| Formula | Functional | Energy difference ΔE with respect to the starting configuration [eV] |
|---|---|---|
| Si: the Si(001) surface with 2 Ge, 1 Si and 2 H added, structure 1361ee | PBEsol | -0.39 |
| HfO2: polar orthorhombic HfO2 with 1 Sr and 2 H added, and 1 Hf and 1 O removed, in charge state +1, structure 42a3af | PBEsol | -0.37 |